* LiPF₆ in No. 163: DFT (r2SCAN) net spin moment 0.00 μB per atom